Computed values

| crystal | case | theory | remark | ionisation energy of occupied level 2, counted from the highest, degenerate levels grouped [eV] | ionisation energy of occupied level 3, counted from the highest, degenerate levels grouped [eV] | ionisation energy of occupied level 4, counted from the highest, degenerate levels grouped [eV] | ionisation energy of occupied level 5, counted from the highest, degenerate levels grouped [eV] | ionisation energy of occupied level 6, counted from the highest, degenerate levels grouped [eV] | ionisation energy of occupied level 7, counted from the highest, degenerate levels grouped [eV] |
|---|---|---|---|---|---|---|---|---|---|
| gaseous ZnCl(acac) | name: (acetylacetonato)chlorozinc | G0W0@ωB97X-D3(BJ)//ωB97X-D3(BJ) | not checked against measurements | 10.3 | 10.9 | 10.9 | 11.9 | 12.2 | 12.9 |
| gaseous SbF2Cl | name: chlorodifluoroantimony | G0W0@ωB97X-D3(BJ)//ωB97X-D3(BJ) | not checked against measurements | 12.5 | 14.5 | 14.7 | 15.1 | 15.7 | 15.9 |
| gaseous MgCl(OiPr) | name: chloro(isopropoxo)magnesium | G0W0@ωB97X-D3(BJ)//ωB97X-D3(BJ) | not checked against measurements | 11.6 | 12.6 | 12.8 | 13.5 | 13.8 | 14.7 |
| gaseous Ga(allyl)3 | name: tris(allyl)gallium | G0W0@ωB97X-D3(BJ)//ωB97X-D3(BJ) | not checked against measurements | 9.4 | 11.0 | 11.3 | 12.5 | 12.7 | 13.2 |